First-principles data

Within TASK, an O_3≡Si• defect near the SiO2/Si(111) interface (model 2) (at a depth of 1.2 Å in amorphous SiO2 from interface 1) (remark: one site in one model; one charge is only metastable; the same calculation in HSE06 missed its lab check) is found to have an E(+1/0) − EV, with EV of Si of -0.30 eV.